First-principles data

With DFT-r2SCAN, we obtain for Mg5PtAu6 (space group Immm) an interband ε2 (0.5 eV) of 106, an interband ε2 (0.75 eV) of 65, an interband ε2 (1 eV) of 50, an interband ε2 (1.25 eV) of 29, an interband ε2 (1.5 eV) of 20 and an interband ε2 (2 eV) of 14.
Calculations on ErCu4Cd (space group F-43m) with DFT-r2SCAN yield an interband ε2 (0.5 eV) of 49, an interband ε2 (0.75 eV) of 39, an interband ε2 (1 eV) of 21, an interband ε2 (1.25 eV) of 29, an interband ε2 (1.5 eV) of 26 and an interband ε2 (2 eV) of 27.